We ran HISS on the vacancy–sulfur complex (V$_{\mathrm{O}}$–S$_{\mathrm{O}}$) in monoclinic HfO$_2$ (P2$_1$/c) (first O site 3-coordinate by Hf, mean 2.08 Å, second O site 3-coordinate by Hf, mean 2.08 Å, spin-only moments 1 μB (charge +1) and 0 μB (charge 0), charge 0 in a higher-lying local minimum) (remark: the host also self-traps holes; such values missed their lab check) and found that its PL FWHM (0 K, hole capture, initial charge 0) is 0.47 eV. We ran PBEsol on HSE06 geometries on Cd on Si's site in α-quartz SiO2 (P3221) (charge +2, spin 2, about C2 symmetry, nucleus: Si with 4 O at 1.60 to 1.63 Å, 3.44 Å from the atom with the most spin, mean of 2 alike) (remark: a lower, rearranged state exists; the ground state is unsure) and found that its Voronoi atomic spin population ρ is -0.001 electrons.